Crystal & Symmetry & Theory & Remark & Magnetic moment per atom [μ_B/atom] \\
\hline
YC & Pna21 & r²SCAN+rVV10 & the magnetic order is undecided & 0.02 \\
ErYSeO6 & No. 19 & r²SCAN+rVV10 & 4f moments left out & 0.00 \\
Y2ScH6 & Immm & r2SCAN & - & 0.00 \\
CeV3O9 & No. 11 & r2SCAN & the magnetic order is undecided & 0.08 \\
Ni2ZrRuCl12 & P312 & r²SCAN+U+rVV10 & the magnetic order is undecided & 0.12 \\
LiCrO3 & No. 161 & r2SCAN & - & 0.20 \\
ScWO3 & No. 148 & r²SCAN+U & - & 0.00 \\
Hg2PoS & No. 216 & r²SCAN+rVV10 & - & 0.00 \\
SnVO3F & No. 15 & r²SCAN+rVV10 & - & 0.00 \\
NiAl2O5 & No. 2 & r²SCAN+U & - & 0.00 \\
Co3Ni3C & No. 164 & PBEsol & the magnetic order is undecided & 0.00 \\
Sr3Y2P4 & Pnnm & r2SCAN & - & 0.00 \\
Mo2FeNi3Si3 & No. 62 & r2SCAN & - & 0.34 \\
ordered CuTe0.2S0.8 & No. 160 & r²SCAN+rVV10 & - & 0.00 \\
Ta5WAs3 & No. 58 & r2SCAN & - & 0.00 \\
Cu2HfO4 & No. 166 & r2SCAN & the magnetic order is undecided & 0.07 \\
Al2Se3 & No. 62 & r²SCAN+rVV10 & - & 0.00 \\
InCr2BS6 & No. 11 & r²SCAN+rVV10 & - & 0.60 \\
B2SeS2 & No. 5 & r²SCAN+rVV10 & - & 0.00 \\
PtWCl6 & No. 2 & r²SCAN+rVV10 & the magnetic order is undecided & 0.03 \\
Sr2VO4F & P-1 & r2SCAN & - & 0.00 \\
Sr3Sc2Si3O12 & No. 230 & r2SCAN & - & 0.00 \\
FeIn2Se3S & No. 2 & r²SCAN+rVV10 & - & 0.00 \\
VO2 & No. 227 & HSE06 & - & 0.33 \\